DFT results

Compound & System & Theory & Remark & Upper-bound log10 k(p→∞) at 200 °C, with k in s⁻¹ & Upper-bound log10 k(p→∞) at 300 °C, with k in s⁻¹ & Upper-bound log10 k(p→∞) at 400 °C, with k in s⁻¹ \\
\hline
the gas-phase reaction IrCp(CO)(CNMe) → IrCp(CO) + CNMe & CNMe: methyl isocyanide & a collision-limit estimate on ωB97M-V//PBE0-D3(BJ) & not checked against measurements; a ground state's spin is unsure & -11.4 & -6.2 & -2.5 \\
the gas-phase reaction Co(CF3)(CO)4 → Co(CO)4 + CF3 & - & a collision-limit estimate on PBE0-D3(BJ) & not checked against measurements & -0.2 & 3.3 & 5.8 \\
gas-phase reaction PH2(tBu) → PH2 + tBu & - & a collision-limit estimate on ωB97M(2)//PBE0-D3(BJ) & not checked against measurements & -11.9 & -6.4 & -2.7 \\
the gas-phase reaction HfEt(NMe2)3 → HfEt(NMe2)2 + NMe2 & - & a collision-limit estimate on ωB97M-V//PBE0-D3(BJ) & not checked against measurements & -25.1 & -17.2 & -11.7 \\
gas-phase reaction AuMe(C2Me2) → AuMe + butyne & C2Me2: 2-butyne, butyne: 2-butyne & a collision-limit estimate on CCSD(T)//PBE0-D3(BJ) & not checked against measurements & 4.6 & 6.7 & 8.2 \\
gas-phase reaction Si(SiCl3)(OMe)3 → Si(OMe)3 + SiCl3 & - & a collision-limit estimate on CCSD(T)//PBE0-D3(BJ) & not checked against measurements & -18.5 & -11.7 & -7.0 \\
gas-phase reaction SbH3 → SbH2 + H & - & a collision-limit estimate on CCSD(T)//PBE0-D3(BJ) & not checked against measurements & -13.9 & -8.5 & -4.8 \\
the gas-phase reaction [RuCp(CO)2]2 → 2 RuCp(CO)2 & - & a collision-limit estimate on r2SCAN-D4//PBE0-D3(BJ) & not checked against measurements & -4.2 & 0.1 & 3.2 \\
gas-phase reaction AuMe(SMe2) → AuMe + Me2S & - & a collision-limit estimate on CCSD(T)//PBE0-D3(BJ) & not checked against measurements & 3.1 & 5.5 & 7.2 \\
gas-phase reaction V(SMe)4 → V(SMe)3 + SMe & - & a collision-limit estimate on CCSD(T)//PBE0-D3(BJ) & not checked against measurements & -9.8 & -4.7 & -1.1 \\
gas-phase reaction YCp2(OSiMe3) → YCp2 + OSiMe3 & - & a collision-limit estimate on CCSD(T)//PBE0-D3(BJ) & not checked against measurements; the program warned about an electronic state & -43.4 & -32.4 & -24.6 \\
gas-phase reaction SnH3(vinyl) → SnH3 + vinyl & - & a collision-limit estimate on ωB97M(2)//PBE0-D3(BJ) & not checked against measurements & -17.2 & -11.0 & -6.7 \\
gas-phase reaction SbH2(vinyl) → SbH2 + vinyl & - & a collision-limit estimate on ωB97M(2)//PBE0-D3(BJ) & not checked against measurements & -12.1 & -6.8 & -3.1 \\
gas-phase reaction SiHCl3 → SiCl3 + H & - & a collision-limit estimate on r2SCAN-D4//PBE0-D3(BJ) & not checked against measurements & -23.2 & -16.2 & -11.3 \\
gas-phase reaction Ni(CO)3(PF3) → Ni(CO)3 + PF3 & - & a collision-limit estimate on PBE0-D3(BJ) & not checked against measurements & 6.4 & 8.5 & 10.0 \\
gas-phase reaction AsMe2(CF3) → AsMe2 + CF3 & - & a collision-limit estimate on CCSD(T)//PBE0-D3(BJ) & not checked against measurements & -12.0 & -6.6 & -2.8 \\